Computed values

1. LaZnGa₃ (P-1, no. 2), neutral antisite La on the Zn sublattice, 30 atoms per supercell, pure elements as reference: AM05 (remark: doubtful: it includes the strain energy of another functional's geometry) E_f 0.33 eV
2. Ga₃Al₃AsSb₅ (P3m1, no. 156), neutral antisite Ga on the Sb sublattice (site 1 of 5), 36 atoms per supercell, pure elements as reference: HSE06 (remark: doubtful: it includes the strain energy of another functional's geometry) E_f 1.93 eV